formula & case & method & remark & result \\
\hline
Ir deposition on an Ir(111) substrate by thermal ALD with sequential exposures to IrCl(CO)₃ and then O₂ & doses: 10 Pa for 2 s then 100 Pa for 10 s, with 5 s purges & a mean-field microkinetic model on optB88-vdW//rev-vdW-DF2 (worse than guessing on published processes) & this model missed its lab check; the model has no sink for the precursor's carbon, so any that stays limits growth; no growth of Ir, with solid IrO2 favoured; that may be false, as this functional puts deposition too far uphill & net Ir loading per cycle at T = 100 °C 0.00 atoms/nm² \\
thermal ALD of IrSi on Si-terminated IrSi(011) (axes b < a < c) from Ir(acac)3, then SiH4, then H2 & doses: 10 Pa for 2 s then 100 Pa for 10 s then 100 Pa for 10 s, with 5 s purges, acac: acetylacetonate & a mean-field microkinetic model on optB88-vdW//rev-vdW-DF2 (worse than guessing on published processes) & this model missed its lab check; growth from the precursor alone may be false; the model has no sink for the precursor's carbon, so any that stays limits growth; no growth of IrSi, with solid SiO2 favoured; that may be false, as this functional puts deposition too far uphill & net Ir loading per cycle at T = 200 °C 0.014 atoms/nm²; net Si loading per cycle at T = 200 °C 0.024 atoms/nm² \\